[r²SCAN] MgSrSi (No. 62): r2SCAN gap without the coupling = 0.24 eV
[r2SCAN+rVV10] CuInSn2Se5 (Cmc21): mean Bader charge (Cu) = 0.46 e, mean Bader charge (In) = 1.12 e, mean Bader charge (Sn) = 1.03 e, mean Bader charge (Se) = -0.73 e
[r2SCAN+rVV10] Cs2CeAg2S4 (C2/m): electron density of states mass = 27 m_e, effective density of conduction states at 300 K = 3.6e+21 per cm³, distance to the next conduction band = 0.01 eV, hole mass = 1.6 m_e, hole density of states mass = 4.3 m_e, effective density of valence states at 300 K = 2.2e+20 per cm³
[r²SCAN] RhRuVGe (No. 119): electrons per atom (filled shells, Ge 4s) = 1.3, band centre from the Fermi level (filled shells, Ge 4s) = -10.09 eV, electrons per atom (filled shells, Ge 4p) = 2.9, band centre from the Fermi level (filled shells, Ge 4p) = -4.66 eV
[r²SCAN] Al4ZnNi15 (No. 123): volume = 11.0 Å³/atom
[r2SCAN with spin–orbit coupling] TlLiCsCl3 (No. 11): valence spin splitting = 0.00 meV, valence spin splitting coefficient α = 0.00 eV Å, conduction spin splitting = 0.00 meV, conduction spin splitting coefficient α = 0.00 eV Å
[HSE] Ti2MnNa3Se6 (No. 2): calculated band gap = 1.20 eV
[r²SCAN] In2Mg3Ca2 (No. 12): states at the Fermi level = 0.39 per eV per atom
[r²SCAN] TiMn3Cu2S8 (No. 166): plasma frequency = 1.77 eV, rms Fermi velocity = 2.26 ×10⁵ m/s, resistivity times mean free path = 39.3 ×10⁻¹⁶ Ω m², lowest plasma frequency = 1.66 eV, highest plasma frequency = 1.97 eV, resistivity times mean free path along best axis = 30.9 ×10⁻¹⁶ Ω m²
[r²SCAN] GaZnCuIr (No. 216): permittivity at 633 nm (ε1) = -7.4, permittivity at 633 nm (ε2) = 8.7
[r2SCAN+rVV10] AcLaRb2Se4 (No. 10): hole mass (along a) = 1.0 m_e, hole mass (along b) = 1.0 m_e, hole mass (normal to the ab plane) = 3.5 m_e
[r²SCAN] Sr6PtAg5 (Cmmm): width of hyperbolic range = 0.00 eV, mean interband ε2 from 800 to 2500 nm = 4.6